First-principles data

Formula; System; Theory; Remark; Binding energy of the reactant to the surface (negative if bound) [eV]; Reaction energy from separated reactants to product [eV]
fluorine-passivated Si(100)-2×1 surface with one fluorine atom on each dimer atom; "etch step F2(g) → F (on a further Si) + F (on the site's neighbour Ge and the site's own Si), with the surface's Ge-Si (the named bond) parted (the first reaction of F2 near the Si-Ge back bond of (*Ge)2(*GeF)SiF; Ge in place of three of the site's Si neighbours), supercell cross-section 1.18 nm²"; RPBE//r2SCAN+rVV10; not checked against measurements; 0.25; -4.95